Relaxed structures from a DFT study of a Si vacancy near the interface of SiO2 on 4H-SiC(1-100)

They can include metastable forms and reference structures, such as a clean host or a free molecule. Learned potentials proposed many of the starting structures, and made any amorphous part.

A periodic cell (C80H4O69Si111, charge -2, net moment 2 μB), relaxed in r2SCAN:
264
Lattice="12.3112 0 0 0 10.0772 0 -0.1149 0.7693 25.09" pbc="T T T"
C 4.615 7.198 0.147
Si 7.634 5.169 0.189
Si 4.539 5.284 0.172
C 7.771 7.073 0.197
C 1.499 7.19 0.233
H 3.045 10.033 0.159
Si 1.488 5.299 0.312
Si 10.759 5.148 0.351
C 10.752 7.04 0.368
C 6.084 4.581 1.044
Si 6.105 2.696 1.13
Si 3.037 2.787 1.12
C 9.162 4.545 1.122
Si 3.065 7.77 1.131
Si 6.173 7.777 1.051
C 6.178 9.66 1.141
Si 9.194 2.701 1.22
Si 12.304 2.656 1.155
C -0.001 4.542 1.168
C 3.044 4.682 1.175
Si 9.222 7.763 1.196
Si 12.289 7.766 1.185
C 3.053 9.637 1.183
C 12.242 9.645 1.181
C 9.201 9.659 1.165
Si 1.509 0.2 2.037
Si 4.604 0.208 2.014
C 1.537 2.093 2.019
C 4.562 2.107 1.991
Si 7.671 0.194 2.082
Si 10.732 0.191 2.091
C 7.641 2.091 2.055
C 10.751 2.087 2.06
C 6.156 7.122 2.842
Si 6.117 5.223 2.875
Si 9.188 5.218 2.917
Si 3.053 5.256 2.947
C 3.061 7.144 2.91
C 9.214 7.114 2.939
C 12.293 7.108 2.936
Si 12.291 5.208 2.95
Si 1.52 2.712 3.815
Si 4.578 2.715 3.796
Si 7.658 2.711 3.825
Si 10.749 2.708 3.833
C 1.519 4.603 3.832
C 4.593 4.606 3.796
C 7.65 4.599 3.792
C 10.734 4.597 3.808
Si 7.67 7.742 3.811
Si 10.754 7.739 3.84
Si 1.52 7.755 3.829
Si 4.61 7.759 3.784
C 1.508 9.642 3.804
C 4.608 9.647 3.782
C 7.671 9.629 3.827
C 10.742 9.627 3.837
Si 3.06 0.188 4.689
Si 6.13 0.19 4.707
Si 9.206 0.186 4.725
Si 12.287 0.188 4.72
C 3.053 2.086 4.684
C 6.119 2.086 4.681
C 9.204 2.085 4.702
C 12.288 2.087 4.697
Si 1.509 5.233 5.62
Si 4.591 5.234 5.585
Si 7.662 5.232 5.588
Si 10.741 5.232 5.601
C 1.515 7.127 5.599
C 4.602 7.129 5.561
C 7.67 7.123 5.579
C 10.749 7.121 5.601
C 3.058 9.64 6.44
Si -0.03 2.71 6.487
Si 3.042 2.707 6.47
Si 6.126 2.707 6.464
Si 9.213 2.708 6.491
C 3.057 4.598 6.482
C 6.122 4.596 6.458
C 9.204 4.598 6.471
C 12.271 4.6 6.487
Si -0.028 7.753 6.511
Si 3.06 7.755 6.49
Si 6.135 7.752 6.475
Si 9.211 7.754 6.495
C -0.027 9.636 6.472
C 6.135 9.638 6.471
C 9.211 9.64 6.474
C 1.502 2.084 7.338
C 4.59 2.081 7.32
C 7.666 2.085 7.348
C 10.749 2.094 7.378
Si 1.505 10.259 7.386
Si 4.583 10.259 7.357
Si 7.681 10.265 7.375
Si 10.766 10.271 7.396
Si 6.12 5.231 8.238
C 6.143 7.123 8.239
Si 3.055 5.233 8.281
Si 9.206 5.237 8.263
Si 12.263 5.233 8.287
C -0.039 7.118 8.279
C 3.064 7.112 8.262
C 9.206 7.119 8.258
Si 1.486 2.682 9.123
Si 4.587 2.703 9.085
Si 7.665 2.708 9.129
C 1.498 4.597 9.137
C 7.652 4.597 9.093
Si 4.611 7.745 9.14
C 1.597 9.596 9.053
C 4.599 9.625 9.121
C 7.681 9.644 9.145
C 10.625 9.589 9.075
Si 10.749 2.707 9.182
C 4.608 4.594 9.162
C 10.717 4.617 9.199
Si 1.493 7.788 9.166
Si 7.68 7.761 9.15
Si 10.746 7.766 9.195
C 3.053 2.05 9.908
C 6.108 2.074 9.957
C 9.192 2.088 10.022
Si 3.007 10.223 10
Si 6.125 10.264 9.991
C -0.02 2.293 10.094
Si 9.251 10.283 10.064
Si 7.647 5.244 10.843
Si 1.471 5.25 10.914
C 1.498 7.138 10.943
C 4.654 7.118 10.928
C 7.678 7.141 10.934
Si 4.636 5.227 10.979
Si 10.724 5.271 11.02
C 10.713 7.162 10.997
Si 3.016 2.695 11.606
Si 6.058 2.676 11.713
C 3.028 4.589 11.741
Si 9.215 2.688 11.798
C 9.118 4.566 11.77
Si 3.085 7.71 11.772
Si 6.166 7.808 11.821
C 3.054 9.573 11.791
C 6.132 9.68 11.758
Si -0.024 2.723 11.915
C -0.046 4.633 11.922
C 6.201 4.554 11.853
Si -0.046 7.829 11.868
Si 9.187 7.836 11.869
C 9.219 9.706 11.853
C -0.036 9.575 12.18
C 1.604 2.049 12.643
C 4.506 2.091 12.589
C 7.596 2.12 12.63
Si 4.57 10.27 12.638
C 10.724 2.1 12.727
Si 1.527 10.216 12.714
Si 7.646 10.329 12.668
Si 10.783 10.295 12.843
O 8.69 4.951 13.148
O 3.274 6.926 13.233
O 12.18 7.032 13.328
Si 2.978 5.334 13.445
Si 7.148 4.452 13.51
O 6.379 7.487 13.457
O 8.972 7.567 13.509
Si 0.073 5.46 13.601
H 10.656 2.526 13.736
O 2.107 2.569 13.94
O 7.3 2.843 13.888
H 4.65 9.818 14.041
Si 3.747 2.778 14.111
O 1.558 5.239 14.207
O 7.577 9.72 14.191
O 4.002 4.406 14.331
Si 7.652 8.094 14.32
O 1.939 9.86 14.284
O 10.619 9.982 14.493
O 11.381 4.998 14.797
O 6.651 5.126 14.867
O 4.165 2.072 15.49
Si 1.778 9.059 15.651
O 2.774 7.761 15.762
O 7.66 7.805 15.925
O 0.232 8.603 15.858
Si 11.148 9.441 15.907
Si 11.308 4.631 16.355
Si 6.088 5.162 16.37
O 11 3.043 16.482
O 5.066 6.422 16.462
O 9.993 8.603 16.661
Si 3.975 7.542 16.826
Si 4.171 2.838 16.907
O 2.245 10.076 16.853
O 11.482 0.554 16.955
O 5.455 3.79 16.953
O 2.929 3.859 17.105
O 10.088 5.405 17.071
O 4.621 9.037 17.114
O 0.407 4.902 17.157
Si 8.517 8.319 17.233
O 7.382 5.25 17.296
Si 11.684 2.01 17.517
O 0.926 2.401 17.746
Si 1.506 3.912 17.841
Si 3.587 10.155 17.755
O 4.166 1.585 17.948
Si 8.776 5.508 18.009
O 7.788 9.615 17.963
O 3.252 7.114 18.226
O 8.66 7.114 18.355
O 11.028 2.199 18.981
O 8.886 4.349 19.166
O 3.241 9.603 19.248
O 1.783 4.325 19.383
Si 8.029 10.191 19.489
Si 3.356 8.012 19.568
O 9.607 9.804 19.619
O 7.892 1.774 19.785
O 4.837 7.738 20.149
Si 8.557 3.236 20.328
O 11.717 8.173 20.338
O 2.107 7.602 20.487
O 7.026 9.306 20.471
Si 11.276 2.176 20.575
Si 10.687 9.381 20.738
Si 1.2 4.347 20.885
O 11.545 0.649 21.06
O 9.888 2.782 21.145
O 0.189 3.098 21.076
O 0.388 5.749 21.069
Si 0.625 7.354 21.072
Si 6.123 8.057 21.066
O 6.951 6.67 21.241
O 7.772 4.169 21.443
O 2.448 4.159 21.938
O 9.687 8.964 21.929
Si 7.811 5.639 22.165
O 9.254 6.416 22.344
O 5.496 8.338 22.524
O 0.621 7.913 22.574
Si 9.385 7.886 23.062
O 2.943 8.97 23.107
Si 2.751 4.519 23.489
Si 1.414 8.801 23.649
Si 4.481 8.931 23.612
O 4.103 5.429 23.744
O 7.321 5.468 23.711
O 0.778 10.316 23.677
O 4.976 10.498 23.718
O 7.655 0.905 23.842
O 10.502 0.877 23.876
O 1.465 5.434 23.896
O 8.005 8.237 23.887
H 10.703 5.504 24.029
O 10.659 8.13 24.038
Si 6.18 1.121 24.545
Si 11.989 1.044 24.561
Si 9.077 1.21 24.594
O 2.866 3.268 24.555
O 5.967 2.731 24.733
O -0.088 2.664 24.756
O 9.086 2.833 24.803

A periodic cell (C80H4O69Si111, net moment 2 μB), relaxed in r2SCAN:
264
Lattice="12.3112 0 0 0 10.0772 0 -0.1149 0.7693 25.09" pbc="T T T"
Si 7.646 5.175 0.192
Si 4.551 5.281 0.178
C 7.786 7.08 0.218
C 1.513 7.188 0.246
C 4.632 7.196 0.163
H 3.054 10.035 0.187
Si 1.5 5.298 0.321
Si 10.771 5.151 0.356
C 10.765 7.042 0.377
Si 6.123 2.697 1.146
Si 3.05 2.787 1.126
C 9.176 4.549 1.138
C 6.099 4.581 1.059
Si 3.08 7.767 1.138
Si 6.19 7.777 1.067
Si 0.007 2.658 1.172
Si 9.211 2.705 1.24
C 0.01 4.543 1.184
C 3.056 4.681 1.19
Si -0.006 7.766 1.193
Si 9.242 7.766 1.213
C 3.068 9.635 1.21
C 12.261 9.645 1.21
C 6.202 9.66 1.174
C 9.228 9.661 1.202
Si 4.623 0.208 2.027
C 1.552 2.093 2.041
C 4.576 2.106 2.008
Si 1.523 0.2 2.057
Si 7.7 0.196 2.109
Si 10.758 0.195 2.125
C 7.66 2.092 2.081
C 10.768 2.09 2.091
Si 6.135 5.222 2.884
Si 9.206 5.22 2.928
C 3.079 7.143 2.927
C 6.18 7.122 2.866
Si -0.008 5.208 2.959
Si 3.067 5.255 2.955
C -0.001 7.109 2.954
C 9.24 7.117 2.965
Si 1.536 2.712 3.826
Si 4.595 2.712 3.802
Si 7.677 2.712 3.841
C 4.607 4.602 3.811
C 7.669 4.601 3.814
C 10.75 4.601 3.833
Si 7.697 7.742 3.828
Si 1.537 7.752 3.836
Si 4.632 7.755 3.789
C 1.526 9.64 3.839
C 4.631 9.643 3.804
Si 10.765 2.712 3.852
C 1.531 4.601 3.85
Si 10.78 7.742 3.86
C 7.713 9.63 3.869
C 10.78 9.631 3.895
Si 3.082 0.183 4.694
Si 6.16 0.189 4.712
C -0.008 2.091 4.728
C 3.067 2.078 4.701
C 6.135 2.082 4.696
C 9.224 2.089 4.737
Si 0.017 0.196 4.774
Si 9.247 0.192 4.776
Si 1.519 5.23 5.625
Si 4.607 5.226 5.589
Si 7.68 5.233 5.6
Si 10.755 5.242 5.614
C 1.532 7.124 5.619
C 4.627 7.121 5.575
C 7.703 7.126 5.607
C 10.78 7.133 5.637
Si -0.024 2.726 6.495
Si 3.059 2.708 6.468
Si 6.138 2.703 6.464
Si 9.224 2.717 6.511
C 3.064 4.589 6.494
C 6.135 4.589 6.47
C 9.221 4.609 6.503
C 12.28 4.615 6.516
Si 3.085 7.728 6.483
Si 6.162 7.743 6.479
Si 0.006 7.755 6.54
Si 9.242 7.759 6.52
C 3.1 9.616 6.459
C 6.176 9.63 6.478
C 0.043 9.642 6.592
C 9.274 9.647 6.565
C 1.507 2.102 7.346
C 4.599 2.065 7.321
Si 4.628 10.246 7.333
Si 1.633 0.229 7.417
C 7.675 2.084 7.364
C 10.766 2.109 7.418
Si 7.701 10.267 7.389
Si 10.823 10.298 7.487
Si 6.12 5.213 8.24
C 6.163 7.103 8.246
Si 3.043 5.174 8.29
Si 9.219 5.242 8.288
Si 12.263 5.229 8.309
C 3.088 7.066 8.259
C -0.003 7.152 8.33
C 9.247 7.154 8.303
Si 1.433 2.611 9.146
Si 4.563 2.671 9.078
Si 7.643 2.709 9.132
C 7.652 4.598 9.108
Si 4.633 7.706 9.131
C 4.585 9.583 9.079
Si 10.723 2.698 9.214
C 1.453 4.53 9.174
C 4.597 4.564 9.171
C 10.728 4.599 9.237
Si 1.592 7.714 9.195
Si 7.682 7.749 9.167
Si 10.77 7.804 9.238
C 7.675 9.632 9.156
C 10.864 9.739 9.335
Si 2.932 10.127 9.807
C 3.007 1.988 9.892
C 6.084 2.057 9.957
C 9.159 2.087 10.042
Si 6.097 10.251 9.989
Si 9.194 10.289 10.085
C 12.195 1.902 10.165
C 11.895 0.344 10.318
Si 1.448 5.203 10.93
Si 7.622 5.234 10.856
C 1.49 7.089 10.949
C 4.639 7.098 10.919
C 7.656 7.13 10.95
Si 4.621 5.203 10.977
Si 10.693 5.256 11.036
C 10.679 7.149 11.011
Si 2.996 2.67 11.586
Si 6.031 2.667 11.707
C 3.007 4.565 11.735
C 2.977 9.553 11.668
C 12.183 9.718 11.707
Si 9.17 2.69 11.814
C 9.091 4.564 11.791
Si 3.075 7.681 11.758
Si 6.138 7.79 11.834
Si 12.246 7.801 11.763
C 6.082 9.662 11.753
C 6.177 4.541 11.859
C 12.231 4.637 11.939
Si 9.14 7.818 11.895
C 9.158 9.694 11.859
Si 12.244 2.73 11.958
C 1.574 2.045 12.641
C 4.473 2.071 12.564
C 7.559 2.111 12.638
Si 1.491 10.229 12.573
Si 4.496 10.262 12.562
Si 7.583 10.324 12.683
C 10.679 2.091 12.755
Si 10.697 10.302 12.787
O 8.664 4.941 13.163
O 3.279 6.916 13.215
O 12.237 7.155 13.281
Si 2.97 5.325 13.437
Si 7.118 4.443 13.528
O 6.346 7.485 13.464
O 8.937 7.563 13.527
Si 0.061 5.55 13.606
H 10.601 2.473 13.782
O 2.095 2.48 13.948
O 7.26 2.829 13.891
H 4.446 9.763 13.955
Si 3.737 2.753 14.104
O 1.601 9.633 14.088
O 1.541 5.262 14.181
O 7.543 9.716 14.199
O 3.977 4.382 14.307
Si 7.611 8.086 14.347
O 10.805 9.8 14.344
O 11.364 5.16 14.806
O 6.627 5.124 14.871
O 4.202 2.076 15.469
Si 1.717 8.998 15.576
O 2.75 7.742 15.701
O 7.615 7.817 15.943
Si 11.159 9.416 15.883
O 0.207 8.527 15.956
O 11.005 3.126 16.431
Si 11.312 4.718 16.363
Si 6.078 5.171 16.386
O 5.037 6.415 16.423
O 9.926 8.686 16.599
O 2.267 10.136 16.612
O 11.481 0.64 16.769
Si 3.946 7.531 16.792
Si 4.17 2.847 16.894
O 5.459 3.792 16.962
O 4.581 9.033 17.043
O 2.926 3.872 17.052
O 0.425 4.954 17.139
O 10.09 5.471 17.086
Si 8.479 8.363 17.244
O 7.38 5.294 17.289
Si 11.675 2.056 17.447
Si 3.534 10.162 17.642
O 0.916 2.439 17.695
Si 1.516 3.943 17.82
O 4.122 1.577 17.904
Si 8.769 5.551 18.02
O 7.758 9.655 17.964
O 3.235 7.102 18.191
O 8.653 7.16 18.354
O 11.016 2.163 18.913
O 3.098 9.598 19.102
O 8.875 4.38 19.155
O 1.814 4.345 19.357
Si 3.309 8.038 19.517
Si 8.013 10.218 19.5
O 9.586 9.8 19.617
O 7.885 1.8 19.787
O 4.799 7.844 20.114
Si 8.554 3.263 20.322
O 11.691 8.172 20.357
Si 11.278 2.18 20.515
O 2.085 7.623 20.462
O 7.014 9.329 20.476
Si 10.671 9.393 20.742
Si 1.214 4.352 20.859
O 11.538 0.662 21.029
O 0.203 3.097 20.994
Si 6.095 8.083 21.05
O 9.906 2.809 21.095
O 0.398 5.75 21.055
Si 0.615 7.358 21.071
O 6.91 6.681 21.22
O 7.779 4.194 21.443
O 2.441 4.156 21.938
O 9.681 9.008 21.954
Si 7.791 5.669 22.154
O 9.23 6.457 22.334
O 5.486 8.338 22.52
O 0.635 7.907 22.58
Si 9.379 7.913 23.071
O 2.953 8.977 23.128
Si 2.753 4.514 23.488
Si 4.492 8.932 23.621
O 7.318 5.492 23.713
Si 1.422 8.797 23.654
O 0.788 10.312 23.698
O 4.106 5.424 23.756
O 4.997 10.493 23.751
O 7.678 0.904 23.876
O 10.519 0.874 23.904
O 1.47 5.428 23.91
O 8.008 8.258 23.916
H 10.707 5.503 24.035
O 10.661 8.131 24.049
Si 12.005 1.045 24.58
Si 6.202 1.119 24.568
Si 9.099 1.212 24.619
O 2.872 3.267 24.567
O -0.074 2.664 24.781
O 5.987 2.73 24.756
O 9.108 2.835 24.829

A periodic cell (C80H4O69Si111, charge -1, net moment 3 μB), relaxed in r2SCAN:
264
Lattice="12.3112 0 0 0 10.0772 0 -0.1149 0.7693 25.09" pbc="T T T"
C 4.611 7.195 0.149
Si 7.63 5.168 0.188
Si 4.536 5.282 0.172
C 7.767 7.073 0.2
C 1.496 7.187 0.235
H 3.041 10.032 0.165
Si 10.756 5.147 0.35
Si 1.485 5.296 0.312
C 10.748 7.039 0.369
C 6.081 4.579 1.048
Si 6.102 2.695 1.133
Si 3.033 2.786 1.121
C 9.159 4.544 1.124
Si 3.062 7.767 1.13
Si 6.169 7.776 1.052
C 6.173 9.659 1.149
Si 9.191 2.7 1.222
Si 12.301 2.654 1.156
C -0.004 4.54 1.171
C 3.041 4.68 1.179
Si 9.219 7.762 1.196
Si 12.287 7.764 1.183
C 3.049 9.635 1.19
C 12.24 9.643 1.186
C 9.198 9.657 1.171
Si 1.505 0.198 2.038
Si 4.6 0.207 2.016
C 1.534 2.091 2.025
C 4.558 2.105 1.997
Si 7.669 0.193 2.084
Si 10.729 0.19 2.092
C 7.638 2.09 2.061
C 10.748 2.085 2.066
C 6.153 7.12 2.846
Si 6.115 5.221 2.874
Si 9.185 5.216 2.916
Si 12.288 5.205 2.949
Si 3.05 5.254 2.947
C 3.058 7.142 2.913
C 9.212 7.112 2.943
C 12.29 7.106 2.939
Si 1.517 2.71 3.815
Si 4.575 2.713 3.797
Si 7.655 2.709 3.826
Si 10.746 2.707 3.833
C 1.516 4.6 3.837
C 4.59 4.604 3.8
C 7.648 4.597 3.796
C 10.732 4.595 3.812
Si 7.667 7.74 3.811
Si 10.752 7.737 3.838
Si 1.517 7.752 3.826
Si 4.608 7.757 3.782
C 1.504 9.639 3.811
C 4.603 9.645 3.791
C 7.67 9.628 3.834
C 10.739 9.625 3.843
Si 3.055 0.187 4.691
Si 6.128 0.189 4.707
Si 9.204 0.185 4.727
Si 12.283 0.187 4.72
C 3.049 2.084 4.691
C 6.116 2.084 4.686
C 9.202 2.083 4.709
C 12.285 2.086 4.704
Si 1.507 5.23 5.618
Si 4.59 5.231 5.583
Si 7.66 5.229 5.586
Si 10.738 5.229 5.599
C 1.513 7.124 5.604
C 4.6 7.127 5.565
C 7.668 7.121 5.583
C 10.748 7.119 5.605
Si 3.042 2.706 6.472
Si 6.125 2.706 6.462
Si 9.211 2.706 6.492
Si 12.277 2.709 6.487
C 3.055 4.596 6.487
C 6.121 4.595 6.461
C 9.203 4.595 6.475
C 12.269 4.598 6.492
Si -0.03 7.748 6.508
Si 3.059 7.748 6.485
Si 6.135 7.749 6.474
Si 9.208 7.75 6.493
C -0.03 9.634 6.483
C 3.054 9.636 6.456
C 6.133 9.636 6.475
C 9.209 9.637 6.484
C 4.588 2.081 7.325
C 1.498 2.083 7.351
C 7.664 2.083 7.352
C 10.749 2.092 7.388
Si 1.501 10.267 7.372
Si 4.586 10.26 7.357
Si 7.676 10.265 7.375
Si 10.76 10.272 7.398
Si 6.121 5.229 8.236
C 6.143 7.121 8.242
Si 3.056 5.225 8.28
Si 9.204 5.231 8.262
Si 12.261 5.225 8.286
C 3.067 7.11 8.263
C 9.204 7.115 8.261
C 12.272 7.114 8.284
Si 1.484 2.682 9.132
Si 4.591 2.705 9.085
Si 7.663 2.708 9.127
C 1.496 4.594 9.144
C 7.652 4.596 9.097
Si 4.617 7.74 9.141
C 1.637 9.572 9.058
C 4.602 9.623 9.123
C 7.676 9.641 9.147
C 10.623 9.584 9.09
Si 10.751 2.7 9.19
C 4.609 4.594 9.166
C 10.718 4.611 9.205
Si 1.501 7.749 9.161
Si 7.678 7.758 9.15
Si 10.739 7.755 9.19
C 3.055 2.05 9.917
C 6.108 2.074 9.961
C 9.19 2.085 10.026
Si 3.044 10.232 10.016
Si 6.128 10.267 9.995
C -0.018 2.278 10.116
Si 9.236 10.282 10.061
Si 7.646 5.242 10.844
Si 1.476 5.239 10.918
C 1.51 7.129 10.938
C 4.659 7.119 10.93
C 7.679 7.14 10.937
Si 4.642 5.226 10.981
Si 10.72 5.262 11.019
C 10.71 7.153 10.995
Si 3.027 2.704 11.612
Si 6.063 2.68 11.714
C 3.031 4.593 11.747
Si 9.209 2.692 11.797
C 9.117 4.568 11.774
Si 3.098 7.705 11.775
Si -0.039 7.778 11.825
Si 6.17 7.807 11.828
C 3.07 9.573 11.796
C 6.134 9.68 11.764
C 9.215 9.703 11.849
Si -0.022 2.745 11.928
C 6.203 4.555 11.857
C -0.048 4.65 11.937
Si 9.18 7.828 11.873
C -0.03 9.571 12.127
C 4.512 2.094 12.594
C 7.598 2.122 12.634
C 1.609 2.059 12.65
C 10.723 2.103 12.729
Si 1.567 10.237 12.698
Si 4.585 10.278 12.651
Si 7.644 10.332 12.674
Si 10.747 10.309 12.82
O 8.693 4.951 13.15
O 3.275 6.93 13.234
O 12.216 7.077 13.323
Si 7.149 4.454 13.517
Si 2.983 5.338 13.453
O 6.381 7.493 13.461
O 8.974 7.567 13.511
Si 0.077 5.492 13.616
H 10.65 2.508 13.748
O 7.302 2.843 13.89
O 2.118 2.545 13.953
Si 3.76 2.78 14.123
H 4.638 9.823 14.056
O 1.56 5.246 14.208
O 7.592 9.722 14.194
O 4.004 4.409 14.332
Si 7.654 8.094 14.331
O 1.83 9.796 14.256
O 10.712 9.904 14.433
O 11.379 5.06 14.808
O 6.645 5.129 14.866
O 4.189 2.078 15.494
Si 1.769 9.031 15.662
O 2.786 7.755 15.753
O 7.656 7.809 15.93
O 0.233 8.559 15.91
Si 11.166 9.426 15.906
Si 11.324 4.667 16.368
Si 6.101 5.165 16.38
O 11.012 3.078 16.47
O 5.074 6.421 16.466
O 9.973 8.641 16.644
Si 3.983 7.538 16.832
O 2.262 10.09 16.807
O 11.503 0.591 16.877
Si 4.187 2.842 16.917
O 5.473 3.792 16.963
O 2.943 3.862 17.097
O 0.433 4.924 17.148
O 10.113 5.439 17.096
O 4.623 9.036 17.109
Si 8.507 8.337 17.242
O 7.41 5.258 17.28
Si 11.691 2.029 17.495
O 0.931 2.419 17.735
Si 3.587 10.156 17.744
Si 1.523 3.926 17.84
O 4.168 1.583 17.947
Si 8.789 5.524 18.02
O 7.776 9.629 17.963
O 3.25 7.112 18.223
O 8.66 7.132 18.358
O 11.026 2.174 18.956
O 8.889 4.359 19.167
O 3.212 9.6 19.226
O 1.802 4.337 19.378
Si 8.022 10.199 19.495
Si 3.343 8.014 19.566
O 9.598 9.799 19.616
O 7.89 1.782 19.786
O 4.826 7.756 20.148
Si 8.558 3.242 20.328
O 11.704 8.165 20.34
O 2.095 7.602 20.482
O 7.019 9.312 20.472
Si 11.278 2.169 20.554
Si 10.679 9.379 20.738
Si 1.204 4.345 20.878
O 11.542 0.645 21.05
O 0.197 3.09 21.041
O 9.897 2.785 21.128
O 0.386 5.742 21.065
Si 0.615 7.349 21.072
Si 6.117 8.062 21.067
O 6.943 6.672 21.237
O 7.776 4.173 21.444
O 2.443 4.153 21.939
O 9.68 8.973 21.934
Si 7.805 5.643 22.163
O 9.247 6.423 22.346
O 5.494 8.337 22.527
O 0.616 7.907 22.575
Si 9.38 7.891 23.064
O 2.939 8.966 23.108
Si 2.748 4.514 23.488
Si 1.409 8.797 23.646
Si 4.477 8.929 23.612
O 4.099 5.424 23.747
O 7.315 5.471 23.711
O 0.774 10.312 23.68
O 4.97 10.496 23.726
O 7.65 0.903 23.848
O 10.498 0.875 23.881
O 1.462 5.428 23.899
O 8.001 8.241 23.894
H 10.699 5.5 24.029
O 10.655 8.13 24.041
Si 6.175 1.12 24.549
Si 11.986 1.042 24.562
Si 9.073 1.209 24.596
O 2.862 3.265 24.56
O 5.962 2.73 24.739
O -0.09 2.662 24.76
O 9.083 2.832 24.807
